Simulation summary

According to DFT-PBEsol, the (110) surface of Mg5NiZn4 (space group P4/mmm) (4.5 Å film) (remark: doubtful: the cells may differ in a second way, such as a distortion that only some of them made, so their differences needn't come from the stated change) has a vacuum work function of 3.69 eV.
At the DFT-HSE06 level, a neutral Cd-on-Sb antisite defect in NaCdSb (space group P4/nmm, tetragonal) (24-atom supercell) shows a computed occupied-unoccupied gap of 0.000 eV.
According to DFT-HSE06, a neutral In vacancy in Rb2LiInF6 (space group Fm-3m) (40-atom cell) has a computed largest energy gap near the Fermi level of 7.500 eV, a computed occupied-unoccupied gap of 0.178 eV, a net μ_spin per cell of 3 μ_B and a maximum local spin moment of 0.430 μ_B.
According to DFT-HSE06, the (100) surface of PbTe2 (space group I4/mcm) (3.4 Å film) has a vacuum work function of 4.88 eV.
At the GAM level, Pt substituting for V in Ca3V2O8 (space group C2/m) (1 in 8) shows a net μ_spin per cell of 2.999 μ_B and a maximum local spin moment of 1.128 μ_B.
At the DFT-PBEsol level, a neutral Cu-on-Al antisite defect in PtCu2Al (space group I-4m2, tetragonal) (32-atom supercell, elemental reference states) shows a defect formation enthalpy ΔH_f of 1.18 eV.
According to PET-OMAD-S (machine-learned potential), the (001) surface of CaLa2Zn (space group Immm) (12.3 Å film) has a γ_surf of 1.12 J m-2.
At the DFT-r2SCAN level, Sn substituting for Bi in Ti2Bi (space group I4/mmm, tetragonal) (substituted fraction x = 1/10) shows a length of lattice vector a of 4.117 Å, a lattice constant c of 14.35 Å, an average nearest-neighbor distance at the 9-coordinate dopant site of 2.859 Å and a change in average atomic volume of -0.903 %.
At the DFT-HSE06 level, the Co3Ni (100) surface (space group I4/mmm, tetragonal) (slab thickness = 5.2 Å) (remark: doubtful) shows a vacuum work function of 4.28 eV.
At the DFT-r2SCAN level, a neutral O interstitial in CaH2O2 (space group P-3m1) (45-atom cell, from the pure elements) (remark: doubtful: it includes the strain energy of another functional's geometry) shows a defect formation enthalpy ΔH_f of 1.21 eV.
At the DFT-r2SCAN level, BaMoSbO6 (space group P312, trigonal) shows a length of lattice vector a of 5.373 Å and a lattice constant c of 5.632 Å.
According to DFT-r2SCAN, Re substituting for Cu in triclinic CuWO4 (space group P-1) (1 in 4) (remark: not the ground state; doubtful: two programs disagree under PBEsol) has a maximum local spin moment of 1.599 μ_B.